Simulation summary

Within r2SCAN-D4/SMD//B3LYP-D4, F⁻ attack on a GeH(SiH3)2-OH cluster representing SiGe with Ge–O bond rupture in aqueous medium (3 further explicit waters, etchant at 1 mol/L, associative path) (remark: this method missed its lab check; no saddle was found, so a constrained structure stands in for it) is found to have a Gibbs free energy change at 25 °C from the separated reactants to transition state 1 (Ge-F bond-forming step) of 60.1 kJ/mol.

the surface reaction CoCl2(a) → CoCl(a) + Cl(a) on the Si termination of CoSi2(111) in the presence of 16.1 preadsorbed Si atoms per nm² (1.12 nm² cell) was studied in harmonic transition-state theory on optB88-vdW//rev-vdW-DF2 (remark: the same calculation in rev-vdW-DF2 missed its lab check on clean surfaces' barriers), where its log10 of the reverse rate coefficient in s⁻¹ per surface site at 300 °C, for unit coverages of the reacting species equals 4.1 and its log₁₀ of the surface reaction probability per collision from the gas phase at 300 °C equals 0.0.

an W atom inserted into amorphous GeSe (charge 0, mean over cells' lowest sites) was studied in r2SCAN (remark: a learned potential made the glass), where its Bader charge on the W atom equals 0.92 e and its total magnetic moment equals 1 μB.

An O atom (bonded to 2 In, 1 Ga and 1 Zn; 2.78 Å from the defect) at an O vacancy holding two H (charge 0; as two H on metals; the missing O was bonded to 2 In and 2 Zn; nearest metals In at 2.0 Å, Zn at 2.0 Å, Zn at 2.2 Å, In at 2.7 Å and Ga at 3.3 Å) in a-InGaZnO4 obtained at a quenching rate of 3 K ps⁻¹ was studied in r2SCAN (remark: such values missed their lab check; a learned potential made the glass), where its ¹⁷O quadrupole coupling C_Q (eQV_zz/h) equals -2.94 MHz and its asymmetry parameter η of the electric field gradient tensor equals 0.72.